compound & space group & system & functional & remark & result & measured \\
\hline
Sb$_2$Ge$_3$O$_9$ & - & substitutional silicon impurity at the germanium site in a sheet, 1 out of 6 & PBEsol+D3 & - & IP 6.1 eV & - \\
hexagonal Mg$_5$Cd & P$\bar{6}$2m & - & DFT (PBEsol) & - & D$_{calc}$ 2.997 g/cc; mean NN distance 3.098 angstrom; a 5.426 angstrom; unit-cell edge length c 5.084 angstrom; mean nearest-neighbour (NN) distance of cadmium for a coordination number of 12 3.117 angstrom; mean nearest-neighbour (NN) distance of magnesium for a coordination number of 12 3.128 angstrom & - \\
triclinic In$_4$NPAs$_2$ & P1 & substitutional oxygen impurity at the nitrogen site, 1 out of 4 & r2SCAN meta-GGA & doubtful: the average over energy may be far from the value at the Fermi level itself, and can even change the other way & average DOS within approximately ±0.4 eV of the Fermi level 0.086 states/eV per atom & - \\
trigonal WSiC$_2$ & P3m1 & - & PET-OMat-S (machine-learned potential) & - & elastic constant C$_{44}$ 58.07 GPa; Poisson's ratio (Hill) 0.324 & - \\
tetragonal Na$_2$Li$_2$Ba$_3$SrH$_{12}$ & P$\bar{4}$m2 & - & DFT (PBE) & - & ΔH$_f$ -0.4 eV per atom & - \\
B2 RbCl(110) slab & - & 11.0 Å slab & PBEsol+D3 & - & surface energy γ 0.4 J/m2 & - \\
altaite (PbTe) & - & (001) surface plane, 9.6 Å slab & r2SCAN meta-GGA & - & calculated minimum direct energy gap 1.026 eV & bulk PbTe (rocksalt, Fm-3m): smallest direct gap 0.32 eV (300 K, direct) \\
LaYGeI2 & R3m & - & PET-OMAD-S+D3(BJ) (machine-learned potential) & - & atomic volume 31 Å^3/atom & - \\